Simulation summary

r²SCAN molecular dynamics gives the recoil ejection of F from the surface of p(2×2)-reconstructed Si(100) slab (initially adsorbate-free, tilted dimers) with HF added at an areal density of 6.8 nm⁻² (kick along the outward normal to the F atom, which has 1 F-Si bond to the surface and is outermost, 1.18 nm² cell at 0 K, one trajectory after a recoil of 8.629 eV) a force pulling the F back (at 75.25 fs) of 0.30 eV/Å.
r²SCAN molecular dynamics predicts that the recoil ejection of F from the surface of fluorinated monoclinic HfO2(001), with 7.6 bridging F per nm² (kick along the outward normal to the F atom, which has 2 F-Hf bonds to the surface and is outermost, 1.06 nm² cell at 0 K, one trajectory after a recoil of 8.735 eV) (remark: the fragment may still share charge with the slab where its flight was stopped) has a force pulling the F back (at 5.84 fs) of 3.11 eV/Å, a force pulling the F back (at 12.28 fs) of 3.17 eV/Å, a force pulling the F back (at 18.36 fs) of 2.49 eV/Å, a force pulling the F back (at 26.66 fs) of 1.70 eV/Å, a force pulling the F back (at 36.08 fs) of 1.18 eV/Å and a force pulling the F back (at 44.72 fs) of 0.69 eV/Å.
r²SCAN molecular dynamics predicts that the recoil ejection of F from the surface of initially bare α-quartz SiO2(0001), closed by siloxane bridges, then modified (added HF: 0.7 per nm²) (kick along the outward normal to the F atom, which has 1 F-Si bond to the surface and is outermost, 1.44 nm² cell at 0 K, one trajectory after a recoil of 8.162 eV) has a force pulling the F back (at 6.22 fs) of 5.26 eV/Å, a force pulling the F back (at 13.91 fs) of 4.00 eV/Å, a force pulling the F back (at 22.9 fs) of 2.29 eV/Å, a force pulling the F back (at 34.9 fs) of 1.12 eV/Å and a force pulling the F back (at 51.4 fs) of 0.60 eV/Å.